First-principles data

Crystal & Case & Method & Remark & Infrared intensity per cell, sum of the two in-plane polarizations [km/mol] \\
\hline
β-Si3N4(0001) covered with NH2 (6.0 nm⁻²) and NH (6.0 nm⁻²) & band of the antisymmetric Si-N stretch of N bonded to Hf and two Si (one mode per cell) at the reacting site after the step N-H* + HfBr4 → N-HfBr3* + HBr, simulation cell of 1.5 nm² & PBEsol & not checked against measurements; the product may have lower forms; rough, from few k-points & 440 \\